Relaxed structures from a DFT study of In on B's site at the As core of the 30° Shockley partial in BAs (F-43m)

They can include metastable forms and reference structures, such as a clean host or a free molecule. Learned potentials proposed many of the starting structures, and made any amorphous part.

The defect in the dipole's cell (As288B287In), relaxed in r2SCAN:
576
Lattice="18.0959 -16.6167 0.8433 17.1672 16.6167 -0.6945 0 0 13.5337" pbc="T T T"
As 10.559 7.957 -0.263
B 12.534 8.637 -0.167
B 24.258 8.632 -0.213
B 14.591 3.105 -0.053
As 14.533 5.178 -0.111
As 20.399 5.177 -0.092
B 16.487 5.866 -0.09
B 22.337 5.873 -0.138
As 16.466 7.936 -0.104
As 22.318 7.932 -0.148
B 18.422 8.622 -0.1
As 12.548 10.723 -0.146
As 18.424 10.691 -0.078
B 14.524 11.397 -0.085
B 20.378 11.376 -0.099
As 18.512 2.415 -0.018
B 20.446 3.11 -0.045
As 20.398 13.447 -0.045
As 14.569 13.473 -0.018
B 16.544 14.162 0.005
As 16.666 -0.351 0.089
B 12.808 0.33 0.078
B 18.594 0.344 0.069
B 22.654 -2.402 0.224
As 10.915 -0.394 0.151
B 10.944 -2.48 0.255
As 24.712 -5.837 0.379
B 9.057 -5.321 0.4
As 9.062 -3.308 0.394
As 26.688 -3.009 0.421
As 7.091 -5.944 0.496
B 26.687 -5.118 0.472
B 5.174 -2.471 0.603
As 5.22 -0.355 0.721
B 28.708 -2.37 0.775
B 3.276 0.27 0.813
As 34.764 -0.358 0.968
B 32.85 0.353 1.016
As 3.233 2.316 0.982
In 5.564 3.087 1.136
As 28.851 -0.292 1.155
B 29.108 3.185 1.294
As 29.136 5.233 1.322
B 7.635 5.941 1.332
B 25.251 5.91 1.442
As 25.24 7.957 1.449
B 9.594 8.702 1.395
As 9.671 2.355 1.509
As 27.177 2.523 1.486
As 11.57 5.171 1.5
As 23.322 5.192 1.54
As 13.519 7.945 1.543
As 21.435 2.422 1.646
B 11.625 3.089 1.567
B 23.36 3.128 1.583
As 17.473 5.175 1.612
B 13.534 5.866 1.561
B 19.419 5.863 1.6
As 19.397 7.929 1.587
B 15.484 8.628 1.584
B 21.344 8.616 1.556
As 15.492 10.701 1.608
As 21.341 10.676 1.574
B 17.454 11.384 1.625
As 8.105 -0.595 1.727
B 21.532 0.352 1.729
As 15.584 2.413 1.665
B 17.525 3.105 1.662
As 17.488 13.454 1.688
B 19.444 14.132 1.684
B 17.731 -13.476 1.842
As 13.753 -0.362 1.806
As 19.6 -0.345 1.762
As 25.396 -0.291 1.753
B 9.911 0.301 1.808
B 15.682 0.342 1.772
As 15.776 -14.172 1.851
As 17.79 -11.402 1.906
B 19.752 -10.708 1.924
As 19.775 -8.631 1.95
B 15.864 -7.943 1.945
As 15.85 -5.876 1.934
B 17.796 -5.181 1.923
As 17.752 -3.111 1.874
B 13.841 -2.433 1.887
B 19.695 -2.414 1.871
As 23.711 -11.094 2.028
B 13.911 -10.698 1.957
As 13.918 -8.636 1.975
B 21.737 -7.93 1.995
As 21.733 -5.855 1.976
B 11.947 -5.214 1.99
B 23.7 -5.163 2.038
As 11.917 -3.147 1.95
As 23.666 -3.085 1.967
B 25.62 -2.352 2.023
As 25.737 -8.601 2.147
B 10.024 -7.986 2.078
As 10.019 -5.94 2.085
B 8.074 -2.593 2.07
As 27.693 -5.828 2.21
B 6.117 -5.26 2.209
As 6.127 -3.209 2.245
B 27.165 0.572 2.173
B 29.674 -5.178 2.378
B 6.382 0.276 2.449
As 29.71 -3.103 2.451
B 31.711 -2.436 2.527
As 2.359 -0.404 2.511
B 0.449 0.342 2.555
As 31.9 -0.352 2.695
B 30.023 0.351 2.775
As 30.072 2.454 2.926
B 28.167 5.92 3.035
As 6.799 2.246 3.086
B 26.205 3.287 3.137
As 8.603 5.15 3.075
As 26.206 5.289 3.131
As 10.565 7.965 3.123
B 8.706 3.026 3.171
B 10.571 5.865 3.16
B 22.344 5.872 3.244
As 22.322 7.933 3.234
B 12.536 8.644 3.221
B 24.267 8.623 3.169
As 12.546 10.729 3.242
As 12.634 2.403 3.315
As 24.324 2.459 3.278
B 14.584 3.103 3.332
B 20.453 3.108 3.336
As 14.53 5.177 3.274
As 20.405 5.176 3.29
B 16.485 5.865 3.294
As 16.466 7.936 3.28
B 18.421 8.621 3.283
As 18.426 10.69 3.305
B 14.521 11.401 3.304
B 20.381 11.371 3.287
As 20.411 13.437 3.341
B 18.616 0.345 3.447
B 24.36 0.37 3.391
As 18.519 2.415 3.364
As 14.561 13.475 3.374
B 16.533 14.162 3.398
As 16.684 -0.35 3.469
As 22.476 -0.333 3.46
B 12.746 0.332 3.484
As 18.64 -14.177 3.557
B 14.837 -13.464 3.575
B 20.592 -13.49 3.571
As 14.875 -11.396 3.628
As 20.727 -11.401 3.613
B 16.825 -10.705 3.609
As 16.84 -8.634 3.633
B 18.793 -7.942 3.638
As 18.782 -5.87 3.625
B 14.87 -5.189 3.626
B 20.734 -5.173 3.649
As 14.829 -3.121 3.58
As 20.692 -3.104 3.59
B 10.928 -2.462 3.643
B 16.764 -2.421 3.554
B 22.64 -2.401 3.612
As 10.814 -0.396 3.558
B 22.69 -10.636 3.726
As 11.005 -8.654 3.744
As 22.714 -8.578 3.737
B 12.944 -7.952 3.679
As 12.932 -5.891 3.67
B 24.712 -7.931 3.806
As 24.715 -5.838 3.768
B 9.029 -5.244 3.789
As 9.017 -3.177 3.786
As 26.703 -3.023 3.801
As 7.089 -5.937 3.879
B 26.693 -5.125 3.855
B 5.196 -2.502 3.989
B 27.226 0.567 3.997
B 28.736 -2.387 4.137
As 5.33 -0.423 4.105
B 3.408 0.325 4.173
As 34.736 -0.361 4.383
As 28.984 -0.315 4.416
B 32.817 0.352 4.434
As 3.561 2.414 4.366
B 5.58 3.1 4.521
As 5.609 5.197 4.542
B 29.128 3.193 4.645
As 27.209 2.515 4.716
As 29.143 5.237 4.695
B 7.594 5.863 4.711
B 9.571 8.67 4.78
As 9.699 2.367 4.934
As 11.576 5.173 4.891
As 23.319 5.194 4.932
B 13.538 5.868 4.947
B 25.249 5.913 4.854
As 13.523 7.946 4.927
As 25.24 7.959 4.851
B 21.344 8.613 4.94
As 25.523 -0.276 5.013
As 15.587 2.414 5.045
As 21.431 2.423 5.038
B 11.644 3.09 4.981
B 17.528 3.106 5.042
B 23.354 3.13 4.973
As 17.474 5.175 4.994
B 19.42 5.863 4.981
As 19.397 7.929 4.97
B 15.487 8.629 4.968
As 15.497 10.703 4.991
As 21.34 10.672 4.96
B 17.461 11.388 5.007
B 15.692 0.342 5.141
B 21.513 0.352 5.138
As 17.5 13.461 5.066
B 19.46 14.153 5.054
As 13.77 -0.361 5.169
As 19.589 -0.345 5.165
As 15.757 -14.173 5.256
B 17.702 -13.472 5.252
As 17.786 -11.399 5.295
B 13.914 -10.694 5.337
B 19.755 -10.708 5.309
As 19.775 -8.627 5.337
B 15.865 -7.942 5.329
As 15.85 -5.876 5.319
B 17.795 -5.182 5.308
As 11.92 -3.146 5.325
As 17.751 -3.112 5.26
As 23.68 -3.072 5.346
B 13.844 -2.433 5.264
B 19.692 -2.415 5.259
B 9.814 0.304 5.253
As 13.92 -8.634 5.359
B 10.024 -7.984 5.449
B 21.731 -7.904 5.399
As 10.019 -5.937 5.447
As 21.733 -5.838 5.37
B 11.948 -5.213 5.367
B 23.706 -5.153 5.422
B 25.645 -2.338 5.387
As 25.7 -8.651 5.529
B 8.044 -2.56 5.541
As 27.676 -5.846 5.598
B 6.116 -5.268 5.6
As 6.117 -3.22 5.648
B 29.659 -5.183 5.768
As 29.691 -3.099 5.847
B 31.687 -2.433 5.919
As 8.037 -0.552 5.906
As 2.408 -0.368 5.859
B 0.491 0.346 5.912
B 6.227 0.332 5.853
As 31.798 -0.343 6.111
B 29.85 0.384 6.199
As 6.521 2.402 6.21
As 30.018 2.466 6.321
B 28.172 5.909 6.415
B 8.582 3.038 6.494
B 26.264 3.117 6.509
As 8.581 5.145 6.453
As 26.24 5.199 6.507
B 10.561 5.857 6.542
As 10.558 7.955 6.505
B 22.338 5.873 6.629
As 22.32 7.932 6.619
B 12.533 8.638 6.602
B 24.26 8.632 6.553
As 12.546 10.722 6.621
B 24.51 0.384 6.74
As 12.659 2.406 6.7
As 18.514 2.415 6.748
As 24.345 2.442 6.653
B 14.599 3.108 6.72
B 20.447 3.11 6.72
As 14.537 5.18 6.658
As 20.4 5.177 6.674
B 16.49 5.867 6.678
As 16.468 7.938 6.664
B 18.423 8.622 6.667
As 18.426 10.692 6.689
B 14.523 11.398 6.682
B 20.378 11.376 6.669
As 20.4 13.446 6.723
As 14.569 13.473 6.75
As 22.557 -0.333 6.821
B 12.808 0.333 6.848
B 18.594 0.345 6.835
B 16.543 14.164 6.773
As 18.704 -14.178 6.9
B 20.685 -13.483 6.916
B 16.758 -2.422 6.937
As 10.914 -0.389 6.922
As 16.667 -0.351 6.855
B 14.806 -13.47 6.967
As 14.866 -11.398 7.014
As 20.738 -11.406 6.993
B 16.821 -10.705 6.995
As 16.837 -8.634 7.018
B 18.792 -7.943 7.023
As 18.784 -5.868 7.009
B 14.865 -5.189 7.009
B 20.736 -5.164 7.037
As 14.824 -3.121 6.963
As 20.697 -3.095 6.975
B 10.943 -2.473 7.022
B 22.653 -2.4 6.993
B 22.714 -10.718 7.063
As 10.998 -8.653 7.125
As 22.731 -8.629 7.087
B 12.94 -7.954 7.062
As 12.926 -5.891 7.053
As 24.71 -5.846 7.15
B 24.707 -7.944 7.184
B 9.053 -5.304 7.165
B 26.683 -5.126 7.241
As 9.054 -3.283 7.159
As 26.686 -3.013 7.19
As 7.093 -5.945 7.261
B 5.175 -2.484 7.37
B 28.705 -2.373 7.542
As 5.223 -0.382 7.502
B 3.34 0.346 7.59
As 34.768 -0.358 7.736
B 32.852 0.352 7.783
As 3.539 2.432 7.769
As 28.847 -0.295 7.922
B 5.544 3.119 7.854
As 5.593 5.198 7.929
B 29.101 3.186 8.06
As 29.134 5.233 8.088
B 7.582 5.86 8.093
B 25.251 5.91 8.209
As 25.24 7.956 8.215
B 9.568 8.665 8.161
As 9.661 2.367 8.272
As 27.172 2.523 8.252
B 11.624 3.093 8.338
B 23.359 3.128 8.349
As 11.572 5.173 8.268
As 23.322 5.193 8.307
B 13.536 5.868 8.329
As 13.52 7.946 8.31
B 21.345 8.615 8.322
As 21.343 10.675 8.339
As 15.594 2.413 8.431
As 21.436 2.423 8.413
B 17.532 3.106 8.428
As 17.476 5.175 8.379
B 19.421 5.864 8.367
As 19.398 7.929 8.354
B 15.485 8.63 8.351
As 15.494 10.704 8.375
B 17.457 11.389 8.391
B 19.453 14.154 8.44
As 8.095 -0.565 8.51
As 19.599 -0.342 8.529
As 25.394 -0.292 8.52
B 15.685 0.342 8.538
B 21.532 0.353 8.496
As 17.495 13.462 8.452
As 15.783 -14.173 8.618
B 17.743 -13.475 8.607
As 17.752 -3.11 8.64
B 19.693 -2.409 8.639
As 13.757 -0.363 8.571
B 9.908 0.311 8.578
As 17.795 -11.402 8.672
B 13.909 -10.696 8.723
B 19.76 -10.714 8.69
As 13.917 -8.635 8.742
As 19.778 -8.636 8.717
B 15.861 -7.941 8.712
As 15.849 -5.875 8.7
As 21.734 -5.862 8.743
B 17.794 -5.18 8.69
As 11.918 -3.147 8.714
As 23.665 -3.087 8.734
B 13.843 -2.434 8.652
B 10.024 -7.985 8.841
B 21.741 -7.942 8.762
As 10.018 -5.937 8.847
B 11.947 -5.214 8.755
B 23.698 -5.166 8.805
B 8.07 -2.574 8.842
B 25.618 -2.354 8.79
As 25.695 -8.655 8.911
B 27.163 0.572 8.94
As 27.678 -5.851 8.977
B 6.121 -5.265 8.975
As 6.131 -3.216 9.008
B 29.664 -5.192 9.145
As 29.703 -3.112 9.218
B 6.341 0.311 9.162
B 31.706 -2.441 9.292
As 2.378 -0.368 9.263
B 0.459 0.346 9.314
As 31.896 -0.356 9.459
B 30.02 0.35 9.539
As 6.545 2.39 9.494
As 30.067 2.453 9.688
As 8.582 5.141 9.829
B 28.166 5.921 9.801
B 8.587 3.032 9.86
B 26.203 3.287 9.905
As 26.206 5.289 9.898
B 10.56 5.855 9.923
As 10.556 7.954 9.888
B 24.267 8.622 9.937
As 24.323 2.459 10.045
As 14.532 5.176 10.04
B 22.345 5.872 10.011
As 16.467 7.936 10.046
As 22.322 7.932 10.002
B 12.53 8.639 9.986
B 18.422 8.621 10.049
As 12.543 10.724 10.008
B 20.382 11.373 10.048
As 12.647 2.401 10.069
As 18.521 2.416 10.132
B 14.593 3.103 10.094
B 20.454 3.109 10.104
As 20.405 5.176 10.058
B 16.486 5.865 10.061
As 18.427 10.691 10.07
B 14.519 11.398 10.07
As 20.413 13.44 10.098
As 14.56 13.473 10.139
As 16.685 -0.35 10.236
As 22.475 -0.333 10.227
B 12.751 0.33 10.247
B 18.616 0.347 10.215
B 24.359 0.371 10.158
B 16.532 14.162 10.16
As 18.688 -14.179 10.287
B 14.829 -13.463 10.331
B 20.669 -13.483 10.313
As 14.83 -3.122 10.347
B 16.764 -2.421 10.32
As 10.82 -0.399 10.319
As 14.874 -11.395 10.392
As 20.731 -11.406 10.386
B 16.825 -10.703 10.372
As 16.838 -8.633 10.397
B 12.943 -7.951 10.446
B 18.792 -7.943 10.402
As 12.932 -5.891 10.436
As 18.781 -5.87 10.39
B 14.869 -5.189 10.392
B 20.732 -5.169 10.409
As 20.69 -3.102 10.353
B 10.932 -2.465 10.407
B 22.639 -2.401 10.378
B 22.708 -10.717 10.453
As 11.004 -8.653 10.509
As 22.729 -8.629 10.47
As 24.711 -5.848 10.531
As 9.023 -3.187 10.546
B 24.705 -7.945 10.567
As 7.09 -5.939 10.646
B 9.032 -5.25 10.55
B 26.688 -5.133 10.62
As 26.701 -3.028 10.566
B 5.203 -2.503 10.74
As 5.337 -0.428 10.835
B 27.225 0.567 10.763
B 28.734 -2.39 10.903
B 3.411 0.323 10.945
As 34.734 -0.361 11.14
As 3.55 2.413 11.144
As 28.982 -0.317 11.181
B 32.815 0.35 11.192
B 5.56 3.099 11.159
As 5.602 5.191 11.309
B 29.128 3.194 11.41
As 27.209 2.515 11.482
As 29.142 5.237 11.461
B 7.585 5.859 11.471
B 9.568 8.667 11.545
As 9.684 2.356 11.642
B 25.249 5.913 11.622
As 25.24 7.958 11.619
B 11.638 3.081 11.71
B 23.354 3.13 11.741
As 11.569 5.165 11.65
As 23.319 5.194 11.7
B 13.533 5.864 11.711
B 19.42 5.863 11.748
As 13.52 7.942 11.691
As 19.396 7.929 11.737
B 15.485 8.626 11.733
B 21.342 8.614 11.706
As 21.338 10.673 11.725
As 25.523 -0.276 11.779
As 15.588 2.413 11.811
As 21.431 2.423 11.806
B 17.528 3.106 11.81
As 17.474 5.175 11.761
As 15.495 10.699 11.756
B 17.456 11.383 11.772
As 17.494 13.452 11.829
B 19.451 14.135 11.81
As 13.771 -0.362 11.935
As 19.589 -0.345 11.932
B 15.693 0.342 11.908
B 21.513 0.352 11.906
As 15.756 -14.173 11.998
B 17.701 -13.471 11.976
As 17.751 -3.112 12.026
B 13.845 -2.434 12.03
B 19.692 -2.415 12.025
B 9.814 0.291 12.01
As 17.786 -11.398 12.054
B 13.914 -10.694 12.102
B 19.755 -10.707 12.076
As 13.92 -8.634 12.125
As 19.774 -8.627 12.098
B 15.864 -7.942 12.095
B 21.732 -7.91 12.129
As 15.85 -5.875 12.085
As 21.733 -5.842 12.116
B 11.949 -5.215 12.133
B 17.795 -5.182 12.074
As 11.922 -3.149 12.091
As 23.679 -3.072 12.11
B 10.025 -7.987 12.215
As 10.021 -5.942 12.212
B 23.705 -5.154 12.183
B 25.645 -2.339 12.152
As 25.696 -8.654 12.292
B 8.059 -2.603 12.306
As 27.675 -5.848 12.363
B 6.113 -5.268 12.366
As 6.117 -3.219 12.411
B 29.659 -5.185 12.534
As 29.692 -3.1 12.613
As 2.387 -0.402 12.607
B 6.261 0.254 12.551
B 31.688 -2.433 12.684
As 8.059 -0.612 12.654
B 0.479 0.343 12.669
As 6.687 2.264 12.66
As 31.799 -0.342 12.875
B 29.851 0.384 12.963
As 30.023 2.466 13.082
B 8.626 3.027 13.216
As 8.572 5.146 13.213
B 28.173 5.908 13.183
B 26.267 3.117 13.276
As 26.241 5.199 13.274
B 10.557 5.853 13.306
As 24.347 2.442 13.42
B 24.511 0.383 13.506
As 12.648 2.401 13.455
As 18.65 -14.175 13.63
B 20.6 -13.486 13.649
As 22.558 -0.333 13.587
B 14.813 -13.47 13.724
As 14.824 -3.121 13.731
As 20.699 -3.1 13.738
B 16.758 -2.422 13.705
As 14.866 -11.399 13.778
As 20.73 -11.403 13.767
B 16.82 -10.708 13.759
B 22.698 -10.653 13.806
As 16.838 -8.635 13.782
As 22.716 -8.586 13.825
B 12.941 -7.954 13.83
B 18.793 -7.942 13.787
As 12.926 -5.892 13.821
As 18.784 -5.869 13.774
B 14.865 -5.19 13.777
B 20.738 -5.171 13.795
As 10.999 -8.654 13.893
B 24.711 -7.931 13.946
